[SevenNet-0 (machine-learned potential)] WVS4, free-standing 2D crystal, +0.8% in-plane biaxial strain (remark: without LO-TO splitting): top zone-centre optical mode = 390 cm^-1
[LDA] shandite-type Rh3Pb2S2, (0001)-plane biaxial strain: +1%: volume per atom = 19 A^3/atom